Simulation summary

## amorphous InGaZnO4 generated with a cooling rate of 270 K/ps, O atom (bonded to 1 In, 1 Ga and 1 Zn; 3.27 Å from the defect) at an O vacancy (charge 0; the missing O was bonded to 2 In and 1 Ga; nearest metals Ga at 1.7 Å, In at 2.0 Å, In at 2.5 Å, Zn at 2.9 Å and In at 3.0 Å)
LAK on r2SCAN geometries results
remark: such values missed their lab check; a learned potential made the glass
C_Q(¹⁷O): 6.17 MHz